Task: estimate the r²SCAN result for Al6Pt4Ca (P-6m2).
Answer: real part of the dielectric function at 633 nm -9.4 and imaginary part of the dielectric function at 633 nm 9.8

Q: What does r²SCAN give for WY2C2 (P4_2/mnm)?
A: The real part of the dielectric function at 633 nm is 1.3 and the imaginary part of the dielectric function at 633 nm is 15.